formula, space group, system, theory, remark, result
cubic perovskite strontium metasilicate, -, "substitutional Ni impurity at the Si site, substitution level 1/8", DFT-r2SCAN, "doubtful: the moment doesn't fit the electron count, so bands are partly filled on this k-mesh", net spin magnetisation per cell 3.1 Bohr magnetons; maximum atom-resolved spin moment 1.856 Bohr magnetons
BaAlSiF, P4/nmm, "(100) surface, 12.6 Å film", r2SCAN+D4+SOC, -, CBM depth below vacuum 3.17 eV
Ca2RhZn3, R-3m, "neutral Rh vacancy, 24-site supercell", DFT-HSE06, -, density of states within about 0.4 eV of the Fermi energy 0.411 states/eV per atom
AlNiTe2Br2, P-1, -, r2SCAN+D3(BJ), "doubtful: a missing or small moment may come from starting with too little spin, or none", density of states within about 0.4 eV of the Fermi energy 0.298 states/eV per atom
V4C3, Cmmm, "neutral H in an interstitial position, 28-site supercell, μ_C at the C-rich limit", DFT-PBEsol, -, E_form -0.68 eV
ordered In0.5Al0.5Se(11-20) surface, R3m, film 3.7 angstroms in thickness, DFT-HSE06, -, theoretical bandgap 1.43 eV
RbBi2, Fd-3m, "substitutional In impurity at the Bi site, substitution level 1/16", r2SCAN+rVV10, "doubtful: the k-mesh, or the interpolation on it, may be too coarse", density of states within about 0.4 eV of the Fermi energy 0.309 states/eV per atom
SrZn2Al5, Immm, -, DFT-PBEsol, -, density of states within about 0.2 eV of the Fermi energy 0.283 states/eV per atom
Fe2CoPt3, -, "film with its surfaces parallel to the (010) planes, ~11 Å slab cut parallel to {110} of the tetragonal parent structure, with Mn occupying the outermost Fe sites", DFT-PBEsol, -, average distance from each atom to its closest neighbor 2.601 Å; thickness excluding van der Waals radii 9.709 Å; nearest-neighbor distance between a substituted site and the rest of the film 2.687 Å
Nb8V, I4/mmm, -, vdW-DF3-opt2, -, density of states within about 0.4 eV of the Fermi energy 1.447 states/eV per atom
La3Fe2N3P2(100) surface, I4/mmm, film 7.5 angstroms in thickness, PET-OMat-S (machine-learned potential), -, γ_surf 1.49 J m-2
TiPdNiSn, F-43m, "(110) surface, 8.8 Å film", DFT (LDA), -, density of states within about 0.2 eV of the Fermi energy 0.922 states/eV per atom